rev-vdW-DF2 gives the reaction Ru(hfac)2(CO)2* → Ru(hfac)2(CO)* + CO* on Ru(0001) precovered with 23.9 B per nm² (1.59 nm² cell, hfac: hexafluoroacetylacetonate) (remark: the barrier may be too high, as the path starts above the reactants' lowest state; the search may have missed a lower arrangement of the layer) a d$_{TS}$(Ru-C), breaking bond of 2.49 angstrom, a ν‡ (magnitude of the imaginary frequency, fixed slab) of 43 cm-1, a net Bader charge of the adsorbate at the transition state of -0.66 e and a zero-point vibrational energy correction to the forward reaction barrier of -0.02 eV.